Simulation summary

When a neutral silicon vacancy defect (Vac_{Si}) in hafnium silicate (space group I4₁/amd, #141) (periodic cell with 36 atoms) is calculated with AM05, the total magnetization of the cell is 4 μ_B and the largest atomic spin magnetic moment is 0.698 μ_B.
We ran RPBE on silicon substituting for nitrogen (Si_{N}) in body-centered tetragonal lithium boron nitride (substituted fraction x = 1/8) (remark: doubtful: the moment doesn't fit the electron count, so bands are partly filled on this k-mesh) and found that its total magnetization of the cell is 0.500 μ_B and its largest atomic spin magnetic moment is 0.101 μ_B.
When a neutral selenium-on-antimony antisite defect (Se_{Sb}) (site 3 of 3) in GeBiSb₃Se₇ (space group P3m1, #156) (periodic cell with 36 atoms) is calculated with r2SCAN meta-GGA (remark: doubtful: the moment doesn't fit the electron count, so bands are partly filled on this k-mesh), the total magnetization of the cell is 0.740 μ_B and the largest atomic spin magnetic moment is 0.041 μ_B.
When a neutral fluorine vacancy defect (Vac_{F}) (site 1 of 4) in Mg₃NiF₈ (space group P2/m, #10) (periodic cell with 24 atoms) is calculated with r2SCAN meta-GGA, the total magnetization of the cell is 3.094 μ_B and the largest atomic spin magnetic moment is 1.489 μ_B.
When manganese substituting for tin (Mn_{Sn}) in ordered Sn₀.₅Ge₀.₅ (space group P3m1, #156) (substituted fraction x = 1/18) is calculated with r2SCAN meta-GGA (remark: doubtful: the moment doesn't fit the electron count, so bands are partly filled on this k-mesh), the total magnetization of the cell is 3.75 μ_B and the largest atomic spin magnetic moment is 3.861 μ_B.
When a neutral hydrogen interstitial (Hᵢ) in magnesium oxide (periodic cell with 32 atoms) is calculated with DFT (PBE), the total magnetization of the cell is 1 μ_B and the largest atomic spin magnetic moment is 0.271 μ_B.
When phosphorus substituting for oxygen (P_{O}) (4-fold site) in manganese pyrovanadate (space group C2/m, #12) (substituted fraction x = 1/21) is calculated with DFT (PBEsol), the total magnetization of the cell is 29 μ_B and the largest atomic spin magnetic moment is 3.732 μ_B.
We ran SCAN on chlorine substituting for tellurium (Cl_{Te}) in ordered Mg₀.₇₅Zn₀.₂₅Te (space group P4̄3m, #215) (substituted fraction x = 1/16) (remark: doubtful) and found that its total magnetization of the cell is 0.250 μ_B and its largest atomic spin magnetic moment is 0.052 μ_B.
We ran DFT-LDA on sulfur substituting for chlorine (S_{Cl}) in matlockite-type BaFCl (space group P4/nmm, #129) (substituted fraction x = 1/8) and found that its total magnetization of the cell is 1 μ_B and its largest atomic spin magnetic moment is 0.844 μ_B.
We ran r2SCAN meta-GGA on niobium substituting for molybdenum (Nb_{Mo}) in wulfenite (lead molybdate) (space group I4₁/a, #88) (substituted fraction x = 1/4) (remark: doubtful: the moment doesn't fit the electron count, so bands are partly filled on this k-mesh) and found that its total magnetization of the cell is 0.695 μ_B and its largest atomic spin magnetic moment is 0.067 μ_B.
When a neutral arsenic vacancy defect (Vac_{As}) in B₂SbAs (space group P4̄m2, #115) (periodic cell with 32 atoms) is calculated with PBE+D3 (remark: doubtful), the total magnetization of the cell is 1 μ_B.
When vanadium substituting for titanium (site 2 of 2) in ordered Ba₀.₅Sr₀.₅TiO₃ (space group Pm, #6) (25% V doping) is calculated with HSE06 hybrid DFT (remark: doubtful), the total magnetization of the cell is 0.500 μ_B and the largest atomic spin magnetic moment is 0.409 μ_B.
When a neutral Lu vacancy (site 2 of 2) in Lu2TaNbO8 (space group P2) (24-atom cell) is calculated with DFT (PBE), the total magnetization of the cell is 3.002 μ_B and the largest atomic spin magnetic moment is 0.431 μ_B.
When a neutral lattice vacancy (Vac_{C}) (site 2 of 2) in graphite (carbon) (space group P6₃/mmc, #194) (periodic cell with 36 atoms) is calculated with DFT (PBE) (remark: doubtful: the moment doesn't fit the electron count, so bands are partly filled on this k-mesh), the total magnetization of the cell is 1.561 μ_B and the largest atomic spin magnetic moment is 0.160 μ_B.
We ran DFT (PBE) on a neutral oxygen vacancy defect (Vac_{O}) (3-fold site) in ordered K₀.₅Li₀.₅TaO₃ (space group R3, #146) (periodic cell with 30 atoms) (remark: doubtful: the moment doesn't fit the electron count, so bands are partly filled on this k-mesh) and found that its total magnetization of the cell is 0.926 μ_B and its largest atomic spin magnetic moment is 0.448 μ_B.
When a neutral cadmium vacancy defect (Vac_{Cd}) in ordered Cd₀.₅Zn₀.₅Se (space group P4̄m2, #115) (periodic cell with 32 atoms) is calculated with DFT-LDA (remark: doubtful: the moment doesn't fit the electron count, so bands are partly filled on this k-mesh), the total magnetization of the cell is 0.797 μ_B and the largest atomic spin magnetic moment is 0.121 μ_B.
We ran DFT (PBEsol) on bromine at a substitutional site (Br_{Se}) in selenium (space group P3₁21, #152) (substituted fraction x = 1/27) (remark: doubtful) and found that its total magnetization of the cell is 0.166 μ_B and its largest atomic spin magnetic moment is 0.028 μ_B.
When titanium substituting for niobium (Ti_{Nb}) (site 1 of 2) in ordered K₀.₅Li₀.₅NbO₃ (space group C2, #5) (substituted fraction x = 1/6) is calculated with r2SCAN meta-GGA, the total magnetization of the cell is 1 μ_B and the largest atomic spin magnetic moment is 0.432 μ_B.
We ran DFT (PBEsol) on lead substituting for gallium (Pb_{Ga}) in ordered In₀.₅Ga₀.₅As (space group P3m1, #156) (substituted fraction x = 1/9) (remark: doubtful) and found that its total magnetization of the cell is 0.265 μ_B and its largest atomic spin magnetic moment is 0.022 μ_B.
We ran DFT (PBEsol) on sulfur substituting for arsenic (S_{As}) (site 3 of 3) in Al₆PAs₃Sb₂ (space group P1, #1) (substituted fraction x = 1/6) (remark: doubtful) and found that its total magnetization of the cell is 0.002 μ_B and its largest atomic spin magnetic moment is 0.001 μ_B.
We ran SCAN on nitrogen substituting for oxygen (N_{O}) in calcite-type indium borate (space group R3̄c, #167) (16.7% N doping) and found that its total magnetization of the cell is 1 μ_B and its largest atomic spin magnetic moment is 0.616 μ_B.
We ran vdW-DF-cx on a neutral titanium vacancy defect (Vac_{Ti}) in lithium orthotitanate (space group Cmcm, #63) (periodic cell with 36 atoms) and found that its total magnetization of the cell is 4 μ_B and its largest atomic spin magnetic moment is 0.877 μ_B.
When oxygen substituting for nitrogen (O_{N}) (next to 3 Ge) in ordered Ge₁.₅Si₁.₅N₄ (space group P6̄, #174) (6.25% O doping) is calculated with DFT (PBEsol) (remark: doubtful), the total magnetization of the cell is 0.333 μ_B and the largest atomic spin magnetic moment is 0.020 μ_B.
When a neutral tin vacancy defect (Vac_{Sn}) (site 1 of 2) in ordered Ge₀.₂₅Sn₀.₇₅O₂ (space group P2/m, #10) (periodic cell with 48 atoms) is calculated with DFT (PBEsol) (remark: doubtful: the moment doesn't fit the electron count, so bands are partly filled on this k-mesh), the total magnetization of the cell is 3.888 μ_B and the largest atomic spin magnetic moment is 0.438 μ_B.